DFT results

Bi2TeO6 in Cmce, No. 64 / r2SCAN + spin-orbit coupling / r2SCAN band gap with spin-orbit coupling 2.03 eV
intermetallic Ba2Sr3GaAl5 in P-6m2, No. 187 / r2SCAN / magnetic moment at the Ga site 0.08 μB
C16H14N2OS in P21, No. 4 / r2SCAN+rVV10 shifted to the HSE06 gap / refractive index nb at 589 nm 1.78 / refractive index n for 589 nm light polarised nearly normal to the b–c plane 1.90 / 589 nm refractive index for polarization 7° off the c-axis 2.20
intermetallic AuSn in P21/m, No. 11 / r2SCAN (remark: metallic, and in good metals electrons carry most of the heat) / Wiedemann–Franz electronic thermal conductivity at 300 K 56 W m-1 K-1 / ratio of bulk modulus to shear modulus 4.07 / compressional wave velocity 2.99 km/s / shear-wave speed cs 1.29 km/s / mean sound speed 1.45 km/s / Debye temperature TD 154 K / κ_min 0.39 W m-1 K-1